Simulation summary

Crystal	Symmetry	Case	Functional	E_g (r2SCAN starting point of G0W0) [eV]
CoMg3O4	Pm-3m	start: r²SCAN	DFT (r²SCAN)	1.51